Computed values

At the optB88-vdW//rev-vdW-DF2 level, CH2CH2OH adsorbed on the (111) surface of Rh precovered with 2.5 Me-amd per nm² (1.57 nm² cell, Me-amd: N,N'-dimethylacetamidinate) (remark: the same calculation in rev-vdW-DF2 missed its lab check on clean surfaces) shows a formation energy relative to CH4(g), H2O(g) and H2(g) of 1.43 eV.